First-principles data

r2SCAN+D4 run on Hf3TeSe5 in P31m finished: bulk elastic modulus = 28 GPa
r2SCAN run on K8TaMo7O24 in Pm-3m finished: bulk elastic modulus = 208 GPa
r2SCAN run on Ni2MnS3 in P6_3/mmc finished: bulk elastic modulus = 101 GPa
r2SCAN run on Sr2Pb in C2/m finished: bulk elastic modulus = 22 GPa
r2SCAN run on Ba3HgAl2O5Te in P2_13 finished: bulk elastic modulus = 75 GPa
PBEsol run on Ti4Ag9C3 in R-3m finished: bulk elastic modulus = 134 GPa
r2SCAN run on CsNi2P2 in C2/m finished: bulk elastic modulus = 52 GPa
r2SCAN run on Pd2Ga in Pnma finished: bulk elastic modulus = 165 GPa
r2SCAN+rVV10 run on Ag3Au2 in I4/mmm finished: bulk elastic modulus = 134 GPa
r2SCAN+U run on MoO3 in I4/m finished: bulk elastic modulus = 70 GPa
r2SCAN run on CsRu2P2 in I4/mmm finished: bulk elastic modulus = 58 GPa
r2SCAN run on BaNiTe2 in Cmcm finished: bulk elastic modulus = 31 GPa
r2SCAN run on Ti6NbCN6 in R3m finished: bulk elastic modulus = 296 GPa
r2SCAN+rVV10 run on ε-Ag3Sn in Pmmn finished: bulk elastic modulus = 97 GPa
r2SCAN run on Ba6Hf5TiO18 in C2/m finished: bulk elastic modulus = 172 GPa
PBEsol run on BaGa2H in P3m1 finished: bulk elastic modulus = 43 GPa
r2SCAN+rVV10 run on Sn2SbAs3 in P-3m1 finished: bulk elastic modulus = 76 GPa
r2SCAN run on Hf2Zr2CuAu in Cmmm finished: bulk elastic modulus = 128 GPa
r2SCAN run on Sc2IrAl in F-43m finished: bulk elastic modulus = 136 GPa
r2SCAN+U run on Cu4Co3RhO8 in R-3m finished: bulk elastic modulus = 194 GPa
r2SCAN run on PbU2O2 in I4/mmm finished: bulk elastic modulus = 74 GPa
r2SCAN run on Ta3NbC4 in Pm-3m finished: bulk elastic modulus = 334 GPa
r2SCAN+U run on LiPdCrO4 in Imma finished: bulk elastic modulus = 130 GPa
r2SCAN+U run on Bi2MnO4 in Imm2 finished: bulk elastic modulus = 69 GPa